Simulation summary

Calculations on Ga3InO6 in No. 146 (-2% biaxial strain in the (0001) plane) with DFT (PBEsol) yield a strain normal to the (0001) plane of 1.717 %.
Calculations on Ga5In5CoLa2 in No. 119 (-1% biaxial strain in the (100) plane) with DFT (PBE) yield a volume of 23.5 Å³ per atom.
With LAK, we obtain for A15 IrV3 a density of states within about 0.2 eV of the Fermi level of 0.446 states/eV per atom.
Calculations on β-Si3N4 in P63/m with DFT (PBE) yield a lattice constant a of 7.662 Å, a lattice constant c of 2.926 Å, a density of 3.132 g/cm³ and a mean distance to the nearest neighbour of 1.745 Å. As measured, it has a = 7.608, c = 2.91 Å (β) and a density of 3.19 g/cm³ (β, hexagonal, theoretical density).
With r2SCAN meta-GGA, we obtain for Cd6Se3TeS2 in No. 3 a volume of 25.4 Å³ per atom.
Calculations on zinc blende InAs in No. 216 (-3% biaxial strain in the (001) plane) with PBEsol+D3 yield a calculated band gap of 0.00 eV. Measurements on unstrained InAs (cubic, F-43m) find a band gap of 0.36 eV (300 K).
Calculations on SnOS in No. 129 with LDA (VWN) yield a density of states within about 0.2 eV of the Fermi level of 0.528 states/eV per atom.
With revPBE, we obtain for NiCoPI in No. 156 (on the lattice of CoNiPBr) a density of states within about 0.2 eV of the Fermi level of 0.710 states/eV per atom, a mean Fermi velocity of 2.858 10⁵ m/s, a spin polarisation near the Fermi level of -13.84 % and a largest spin moment on one atom of 1.722 μB.